{"compound": "HfO2", "space_group": "Pca21", "system": "Y on Hf's site, charge +1, spin 1, about C1 symmetry, nucleus: Hf with 7 O at 2.05 to 2.21 Å, 4.2 Å from the atom with the most spin", "method": "PBEsol on HSE06 geometries", "remark": "a lower, rearranged state exists; the defect's images may have set the spin's place; the electron may be partly the host's own; the isotropic part lacks core polarization", "isotropic ¹⁷⁷Hf hyperfine coupling a [MHz]": -8.35, "axial ¹⁷⁷Hf hyperfine coupling b (A∥ = a + 2b) [MHz]": 0.24}